DFT results

A surface Zn atom (bonded to 2 O and 2 F, and to O of the adsorbate; 1.0 Å below the adsorbate-free surface's top heavy atom) beside intact adsorbed RuO4 on fluorinated wurtzite ZnO(10-10), with 11.9 F per nm² (coverage 0.75 per nm²) was studied in r²SCAN on r²SCAN+rVV10 geometries (remark: the surface is metastable, as it has a lower form), where its ground-state Bader charge of Zn equals 1.42 e and its final-state partial charge on Zn from Bader analysis, including the charge of the core hole equals 2.02 e.
Zn migration by the vacancy mechanism in IrAl [Pm-3m] (on Ir's site, paired with a vacancy of Ir) was studied in r2SCAN, where its Bader charge on Zn in the most stable configuration equals -0.19 e, its magnetic moment of the zinc atom in the minimum-energy configuration equals 0 μ_B, its relaxation volume in the lowest-energy state equals -4.3 Å³, its nearest zinc-aluminum separation in the lowest-energy state equals 2.59 Å and its nearest zinc-iridium separation in the lowest-energy state equals 2.92 Å.
Zn diffusing interstitially in elemental tantalum (Ta) [Im3̄m, no. 229] was studied in r2SCAN, where its Bader charge on Zn in the most stable configuration equals -0.98 e, its magnetic moment of the zinc atom in the minimum-energy configuration equals 0 μ_B, its relaxation volume in the lowest-energy state equals 20.8 Å³ and its nearest zinc-tantalum separation in the lowest-energy state equals 2.33 Å.
Within r2SCAN, Zn diffusion via vacancies in cobalt disilicide (CoSi₂) [Fm3̄m, no. 225] (substitutional on the Si site, paired with V_Si) (remark: a structure wasn't relaxed in its final electronic state) is found to have a Bader charge on Zn in the most stable configuration of 0.35 e, a magnetic moment of the zinc atom in the minimum-energy configuration of 0 μ_B, a relaxation volume in the lowest-energy state of -3.2 Å³, a nearest zinc-cobalt separation in the lowest-energy state of 2.41 Å and a nearest zinc-silicon separation in the lowest-energy state of 2.55 Å.
Within r2SCAN, Zn on Hf's site in HfC [Fm-3m] is found to have a partial charge on zinc from Bader analysis of 0.99 e, an atomic magnetic moment of zinc of 0 μ_B, a trace of the relaxation volume tensor of -0.6 Å³ and a nearest Zn–C separation of 2.37 Å.
single Zn atom on free-standing monolayer 1H-MoTe₂ with a single Mo vacancy (where the atom settles on the sheet) was studied in r²SCAN+rVV10, where its Bader partial charge of zinc equals 0.29 e, its Hirshfeld magnetic moment of Zn equals 0.15 μ_B, its total spin magnetic moment equals 4 μ_B and its minimum Zn–Te separation equals 2.66 Å.